formula & symmetry & case & theory & long-wavelength cutoff at 50% of peak response [nm] \\
\hline
MgZn2O3 & No. 160 & thickness: 300, lifetime: 1 & a device simulation on DFT inputs & 286 \\